Computed values

* TiSiO4 (F-43m, no. 216): DFT-PBEsol static dielectric constant 5 [measured: Ti0.5Si0.5O2 (alloy): static permittivity 23 (sol-gel film calcined at 600 C, 0.5 kHz to 13 MHz, approximate)]
* scandium gallium yttrium nitride ScGa2Y3N6 (Cm, no. 8): DFT-PBEsol static dielectric constant 15
* YAlO3 (Imma), +0.75% uniaxial strain along [001]: DFT-PBEsol static dielectric constant 23 [measured: unstrained YAlO3 (orthorhombic, Pnma): static permittivity 16 (at 1 MHz)]
* rosiaite (PbSb2O6): DFT-PBE static dielectric constant 17
* diamond (C), (111) in-plane biaxial strain of -1%: DFT-PBEsol static dielectric constant 6 [measured: unstrained C (diamond, Fd-3m): static permittivity 5.5 (298 K)]
* SnSi3C4 (Amm2, no. 38): DFT-PBEsol (remark: doubtful) static dielectric constant 11
* calcium fluoride CaF2 (Fm-3m, no. 225): PBE+D3 static dielectric constant 8 [measured: static permittivity 6.79 (fluorite, at radio frequency)]
* Sr2KAsI2 (P-6m2, no. 187): DFT-PBEsol (remark: doubtful) static dielectric constant 10
* strontium tin oxide SrSnO3 (Imma, no. 74), (001) biaxial strain, ε∥ = -4.5%, ε⊥ = 0: DFT-PBEsol static dielectric constant 14 [measured: unstrained SrSnO3 (Pnma): static permittivity 12 (ceramic)]
* half-Heusler CoTiSb (F-43m, no. 216), [110] axis strained uniaxially by +2.4%: DFT-PBEsol static dielectric constant 31
* thorium zirconium oxide ThZr2O6 (C2/m, no. 12), using the ThTi2O6 cell parameters: DFT (r2SCAN) static dielectric constant 15
* gallium aluminum phosphide Ga5AlP6 (P3m1, no. 156), (0001) in-plane biaxial strain of +0.5%: DFT-PBE (remark: doubtful) static dielectric constant 12
* CsCNS (Pnma), +1.2% shear strain between [010] and [001]: DFT-PBEsol static dielectric constant 6
* vacancy-ordered double perovskite SnRb2Cl6, [110] axis strained by +3%, remaining dimensions unchanged: DFT (r2SCAN) static dielectric constant 7
* lutetium yttrium oxide LuYO3 (P3m1, no. 156): DFT-PBEsol static dielectric constant 19
* Ba3ZrHf2O9 (P4/mmm), +1% biaxial strain in the (001) plane: DFT-PBEsol (remark: doubtful) static dielectric constant 58
* tungsten sulfide WS2 (P63/mmc, no. 194), (0001) in-plane biaxial strain of -0.8%: PBE+D3(BJ) static dielectric constant 12
* SnSi2C3 (P63mc, no. 186): DFT-PBEsol static dielectric constant 12
* zinc selenide ZnSe (P4/nmm, no. 129), (001) in-plane biaxial strain of -1.5%: PBE+D3(BJ) static dielectric constant 12 [measured: unstrained ZnSe (F-43m): static permittivity 9.1 (unclamped)]
* SnMg2SiN4 (I-4, no. 82): DFT (LDA) static dielectric constant 9
* Ba2ZrTiO6 (Fm-3m), at 2.5 GPa: DFT-PBE static dielectric constant 135
* hexagonal La2O3 (P-3m1), at 3 GPa: DFT-PBEsol static dielectric constant 24 [measured: La2O3 (P-3m1) at ambient pressure: static permittivity 30 (approximate)]
* marcasite-type OsP2: DFT-PBE (remark: doubtful) static dielectric constant 30
* Ba2YTaO6 (Fm-3m), +2% uniaxial strain along [110]: DFT-PBE (remark: doubtful) static dielectric constant 72 [measured: unstrained Ba2YTaO6 (Fm-3m): static permittivity 37.3 (ceramic, microwave frequency)]
* Ba2PCl (R-3m, no. 166), [1-100] axis strained by +4.5%, remaining dimensions unchanged: DFT (LDA) (remark: doubtful) static dielectric constant 20
* pretulite (ScPO4), [110] axis strained uniaxially by -1.5%: DFT-PBEsol static dielectric constant 11
* HgAs2O6 (P-31m, no. 162), (0001) biaxial strain, ε∥ = +2.25%, ε⊥ = 0: DFT-PBEsol (remark: doubtful) static dielectric constant 16
* Al4PSbAs2 (I-4, no. 82): DFT-PBEsol (remark: doubtful) static dielectric constant 12
* rock-salt CaSe (Fm-3m): DFT-PBEsol static dielectric constant 12 [measured: static permittivity 7.8]
* rock-salt RbBr (Fm-3m): DFT-PBEsol static dielectric constant 5 [measured: static permittivity 5 (at 2 MHz)]
* scandium aluminum nitride ScAlN2 (R-3m, no. 166): DFT (r2SCAN) static dielectric constant 30
* gallium aluminum arsenide GaAl2As3 (P3m1, no. 156), [1-100] axis strained uniaxially by -1.6%: DFT-PBEsol (remark: doubtful) static dielectric constant 13